Computed values

Calculations on Sr2Rh5B4 in Fmmm (r2SCAN-optimized geometry with lattice parameters a < b < c) with LAK yield a resistivity–mean free path product for transport along a, constant-λ approximation of 18.1 ×10⁻¹⁶ Ω m², a product of bulk resistivity and electron mean free path for current along b, with constant mean free path of 20.8 ×10⁻¹⁶ Ω m², a product of bulk resistivity and electron mean free path for current along c, with constant mean free path of 20.1 ×10⁻¹⁶ Ω m² and a ρ·λ (constant-MFP model, with ρ taken as 3/Tr σ) of 19.6 ×10⁻¹⁶ Ω m². Calculations on the reaction O-H* + HfCp2Me2 → O-Hf(C5H5)2Me* + CH4 (HfCp2Me2 = bis(cyclopentadienyl)dimethylhafnium) at a full inhibitor layer of (dimethylamino)trimethylsilane (bound by SiMe3(NMe2) + H* → SiC3H9* + C2H7N; 2.5 per nm²), less one molecule per cell, on amorphous HfO2 with 6.7 OH/nm² (surface cell area 1.19 nm², p = 10 Pa) with transition-state theory on optB88-vdW//r²SCAN+rVV10 (remark: not checked against measurements; one patch of a glass that a learned potential made; with estimated vibrations) yield a log10 of the net rate per site in s⁻¹ at 150 °C, ignoring competing reactions of -2.8, a log10 of the net rate per site in s⁻¹ at 250 °C, ignoring competing reactions of -2.4 and a log10 of the net rate per site in s⁻¹ at 350 °C, ignoring competing reactions of -2.5. With rev-vdW-DF2, we obtain for the reaction Ni(dmap)2* + H* → Ni(dmap)* + Hdmap* on Ni-terminated δ-Ni2Si(100) (axes b < a < c) (Hdmap: 1-dimethylamino-2-propanol, dmap: 1-dimethylamino-2-propoxide) (remark: this method missed its lab check; a lower path, on which other bonds change too, may exist; only an estimate, as no saddle converged) an Ea relative to separately adsorbed reactants of 1.14 eV. With ωB97M-V//ωB97X-D3(BJ), we obtain for gaseous LuO (name: lutetium monoxide) a Lu(6s) character of the attached electron's orbital at the anion's equilibrium geometry of 80 %, an added-electron orbital character not attributable to occupied free-atom shells (geometry-optimized anion) of 14 % and an rms radius of the added electron's orbital at the anion equilibrium geometry of 2.5 Å. Calculations on the 4H polytype of SiC (P6₃mc) with aluminum substituted for 6.25% of its silicon atoms (3.0×10²¹ dopants per cm³) (charge-neutral periodic doping, hexagonal site bonded to 4 carbon atoms, cell fixed to the undoped r2SCAN lattice, dopant site symmetry 3m, no spin-orbit interaction) with TASK on r²SCAN geometries (remark: the same calculation in HSE06 missed its lab check; another form is close in energy, and other methods may prefer it) yield a calculated doping-induced band gap change between the host-like band edges of -0.078 eV. Calculations on an In atom (neighbours O at 2.02, 2.07, 2.18 and 2.42 Å; nearest metal In at 3.15 Å; 2.07 Å from the defect) with the most spin in its sphere at an O vacancy (charge +1; the missing O was bonded to 4 In; nearest metals In at 1.9 Å, In at 2.1 Å, In at 2.3 Å, In at 2.8 Å and Zn at 3.8 Å) in amorphous In-Ga-Zn oxide (In:Ga:Zn = 3:1:1) with r²SCAN (remark: a learned potential made the glass; the structure isn't a minimum in HSE06; this form is never the stable one in HSE06) yield a Ns↑ − Ns↓ in the atom's PAW sphere of 0.067 electrons, a p-orbital spin population in the atom's PAW sphere of 0.064 electrons and a d-orbital spin population in the atom's PAW sphere of 0.006 electrons. With HSE, we obtain for an oxygen-site vacancy (VO) in bixbyite indium(III) oxide in Ia-3 (charge +1, spin 1/2, about C1 symmetry, nucleus: In with 5 O at 2.11 to 2.16 Å, 4.06 Å from the atom with the most spin) (remark: probably depends on the cell's size) a quadrupolar coupling constant CQ of ¹¹⁵In of 225 MHz, an asymmetry parameter of the electric-field-gradient (EFG) tensor of 0.28, an integrated spin magnetization in the atom's Voronoi volume of 0.094 electrons, a Ns↑ − Ns↓ in the atom's PAW sphere of 0.024 electrons, a p-orbital spin population in the atom's PAW sphere of 0.010 electrons and a d-orbital spin population in the atom's PAW sphere of 0.004 electrons. With rev-vdW-DF2//r²SCAN+rVV10, we obtain for the reaction HfCp(NMe2)3 → Hf(C5H5)(NMe2)2* + NMe2* (HfCp(NMe2)3 = (cyclopentadienyl)tris(dimethylamido)hafnium) at a full inhibitor layer of butanoic acid (bound by nPrCOOH → C4H7O* + O* + ½ H2; 4.0 per nm²) on bare W(110) (1.48 nm² cell) (remark: not checked against measurements; from a constrained structure, not a true saddle) an energy of the transition state with respect to the separated reactants of 2.62 eV, an activation energy Ea referenced to the adsorbed state of 3.49 eV and a transition-state destabilization by the inhibitor (positive if raised), inhibited minus uninhibited surface at their respective best sites of 5.00 eV. Calculations on a Zn atom (bonded to 5 O; 2.34 Å from the defect) at interstitial H (charge -1; as a hydroxyl; nearest metals Zn at 2.3 Å, Zn at 2.3 Å, Zn at 2.6 Å, Zn at 2.7 Å and Zn at 2.9 Å) in amorphous In-Zn oxide (In:Zn = 1:5) with r²SCAN (remark: such values missed their lab check; a learned potential made the glass; it may ionize in a larger cell; metals trap two of the electrons, and in HSE06 such forms are almost never as stable as charge +1) yield a ⁶⁷Zn NMR quadrupolar coupling parameter C_Q of 19.0 MHz and an EFG tensor asymmetry of 0.56. Calculations on the elementary step SiH2F* → SiH2* + F* over the silicon-terminated (021) facet of C49-phase TiSi2 (axis convention a < c < b) with rev-vdW-DF2 (remark: not checked against measurements) yield a reaction energy relative to isolated adsorbed species, without coadsorbate interactions of 0.08 eV. With ωB97M-V//r²SCAN+rVV10, we obtain for the reaction SiH3Cl(g) → SiH2Cl* + H* (dissociative adsorption; SiH2Cl goes to the Ge atom and H to the Si atom) at the two atoms of one dimer (bare Si and bare Ge) on otherwise H-covered Si(001)-2×1 (2.36 nm² cell) (remark: not checked against measurements) a reactant adsorption energy (negative if bound) of -0.50 eV and an E_rxn (product vs. separated reactants) of -2.30 eV. With r²SCAN+rVV10, we obtain for non-polar orthorhombic (Pbcn) HfO2 with Sr on 3.12% of the cation sites and compensating vacancies on 1.56% of the O sites (stress-free, one quasi-random Hf31SrO63 cell) (remark: not checked against measurements) a total energy relative to the ferroelectric orthorhombic phase (Pca21) of 81.0 meV per formula unit. With r²SCAN with HSE06 band edges, we obtain for an iron interstitial (Fe(i)) in corundum (aluminum oxide) (at the chemical-potential limit giving the lowest formation energy, Δμ(Fe) = 0 eV (elemental reference)) (remark: a lower state may be missing; not checked against measurements) an E_f(q = +2, EF = E_VBM) of -2.62 eV, an E_f(q = +1, EF = E_VBM) of 2.33 eV, an E_f(q = 0, EF = E_VBM) of 8.86 eV, an E_f(q = -1, EF = E_VBM) of 17.16 eV, an E_f(q = -2, EF = E_VBM) of 24.16 eV and an E_f(q = -3, EF = E_VBM) of 32.74 eV. Calculations on thorium at the Σ3 (112)[1-10] symmetric tilt grain boundary in fcc iridium (solute coverage of one atom per 0.72 nm²) with GGA-PBEsol (remark: only its sign in r2SCAN was checked against measurements) yield a Rice-Wang strengthening energy per solute atom (positive = strengthening, negative = embrittling), solute left at its as-cleaved site of -2.15 eV. With PBEsol ΔSCF on r²SCAN geometries, we obtain for a phosphorus substitutional on nitrogen neighboring a phosphorus substitutional on nitrogen (PN–PN) in hexagonal gallium(III) nitride (charge +2, atom: N with 4 Ga at 1.91 to 1.99 Å, 3.6 Å from the defect) (remark: such values missed their lab check) a ΔBE(N 1s) vs. defect-free bulk of 0.80 eV. With DD-r²SCAN, we obtain for a bismuth substitutional on silicon (BiSi) in alpha-quartz silicon dioxide (spin magnetic moments of 0 and 1 μB in charge states +1 and 0, respectively) a trap level Et − Ev (0/+) of 3.78 eV and a trap depth Ec − Et (0/+) of 6.80 eV. Calculations on (Sr, Ge)-codoped w-AlN with Sr on 8.33% and Ge on 8.33% of cation sites (zero stress, one Al40Sr4Ge4N48 special quasirandom structure (SQS), single-domain) with GGA-PBEsol (remark: the same calculation in r2SCAN+rVV10 missed its lab check) yield a piezoelectric coefficient d33 of 6.3 pm/V, a piezoelectric coefficient d31 of -2.6 pm/V, a piezoelectric coefficient d15 of -4.7 pm/V and a film piezoelectric modulus d33,f under substrate clamping, along c of 4.54 pm/V. Calculations on the reaction [C6H4N3]* + Hf(NMe2)4 → NMe2* + [C6H4N3]Hf(NMe2)3 (Hf(NMe2)4 = tetrakis(dimethylamido)hafnium) at a full inhibitor layer of benzotriazole (bound by benzotriazole + NH2* → C6H4N3* + NH3; 3.4 per nm²) on a-Si3N4 with 4.3 NH2/nm² and 4.3 NH/nm² (surface cell area 1.16 nm², p = 10 Pa) with transition-state theory on rev-vdW-DF2//r²SCAN+rVV10 (remark: not checked against measurements; from a constrained structure, not a true saddle; its edge-sharing tetrahedra may be unusually reactive; one patch of a glass that a learned potential made; the slab has a lower form; with estimated vibrations) yield an activation energy for reaction out of the adsorbed state from the Arrhenius equation at 250 °C of 3.33 eV, a log10 of the forward rate constant from the adsorbed state (s⁻¹) at 250 °C of -23.5 and a decadic logarithm of the reaction probability per incident molecule at 250 °C of -37.8. Calculations on the dipolar dissociation (DD) channel e⁻ + GeH3F → F⁻ + [GeH3]⁺ + e⁻ (gas phase) with CCSD(T)//ωB97X-D3(BJ) (remark: not checked against measurements) yield a thermodynamic threshold energy at 0 K of 10.01 eV. With ωB97M-V/SMD//B3LYP-D4 with no outer waters, we obtain for the aqueous conversion of [RuF5(OH)]³⁻ (octahedral, doublet) to [RuF5(OH)]³⁻ (octahedral, quartet) (remark: not checked against measurements) a ΔG⦵ at 25 °C of 73.5 kJ mol⁻¹. Calculations on wurtzite-structure GaN with 8.33% of its cation sites occupied by B ((0001)-oriented film at 0% biaxial strain, single Ga44B4N48 special quasirandom structure) with r²SCAN+rVV10 yield an effective coordination of Ga atoms of 4.0, an average bond length of Ga of 1.938 Å, an effective coordination of B atoms of 3.9, an average bond length of B of 1.650 Å, an effective coordination of N atoms of 3.7 and an average bond length of N of 1.889 Å. With r²SCAN molecular dynamics, we obtain for the recoil ejection of H from the surface of Si(100)-(2×1), with one H on each dimer atom, then modified (added HCl: 0.8 per nm²) (kick along the outward normal to the H atom, which has 1 H-Si bond to the surface and lies 0.49 Å below the highest atom, 1.18 nm² cell at 0 K) (remark: not checked against measurements) an estimated outward kinetic energy Ek retained by the hydrogen atom after ejection by a recoil of 3.693 eV of 0.09 eV and an estimated outward kinetic energy Ek retained by the hydrogen atom after ejection by a recoil of 5.203 eV of 1.65 eV. With HSE, we obtain for a fluorine substitutional on oxygen neighboring a germanium-site vacancy (FO–VGe) in rutile germania (lowest-energy structure taken separately for each charge) (remark: the supercell may bias an open shell's anisotropy; not checked against measurements) a formation energy change ΔE_form at the VBM for defect charge -2 and a -1.5% hydrostatic change in cell volume of 144 meV, a formation energy change ΔE_form at the VBM for defect charge -2 and a +1.5% hydrostatic change in cell volume of -160 meV, an E_form(ε_biax = -2%) − E_form(ε_biax = 0), (001) plane, q = -2, EF = EV of 387 meV, an E_form(ε_biax = +2%) − E_form(ε_biax = 0), (001) plane, q = -2, EF = EV of -447 meV, a formation enthalpy change of the defect in charge state -2 with uniaxial loading along [100] to -1% strain, preferred orientation, Fermi energy at the valence-band edge of 55 meV and a formation enthalpy change of the defect in charge state -2 with uniaxial loading along [100] to +1% strain, preferred orientation, Fermi energy at the valence-band edge of -61 meV. With r²SCAN, we obtain for Y-doped layered hexagonal Al0.67Sc0.33N (8.33% of cation sites, layers held flat) (-1% biaxial strain relative to the wurtzite phase's (0001) plane, one Al28Sc16Y4N48 SQS cell) (remark: not checked against measurements) a film energy relative to the wurtzite-type film of 298.8 meV per formula unit.